Simulation summary

SiO2(101) (α-cristobalite, single SiOH: 4.9 nm⁻²), N atom (in C8H23N4Ta; bonded to 2 C and Ta; accepting an H bond from O; one of 3 alike) of the adsorbed product of the step O-Ta(NMe2)4* + H → O-Ta(NMe2)3(NMeCH2)* + H2 (earlier: Ta(NMe2)5 binds at O-H and loses NMe2 as HNMe2), areal coverage of 0.61 per square nanometer by PBEsol ΔSCF on r2SCAN+rVV10 geometries (remark: not checked against measurements; the product may have lower forms) → core-level N 1s binding-energy shift relative to N bonded to 2 C and Ta in gaseous Ta(NMe2)5, a mean over 5 such atoms 0.63 eV